First-principles data

Hg4ZnSe4Te (Imm2) was studied in MACE-MPA-0 (machine-learned potential), where its V/N equals 30.8 Å³/atom.
Within PBEsol+DMFT, Hf$_{2}$TiAg (P4/mmm) is found to have a largest lasting magnetic moment of any d shell in the paramagnetic regime of 0.111 μ_B, a maximum equal-time d-shell moment of 1.622 μ_B and an effective mass enhancement of 1.048.
CaZrCu2 (P4/mmm) (on the lattice of CaZrIr2) was studied in optB88-vdW, where its DOS within ~0.2 eV of E$_{F}$ equals 0.850 states/eV per atom.
Zr5MoSi4 (P4/m) was studied in DFT-HSE06, where its calculated band gap equals 0.00 eV.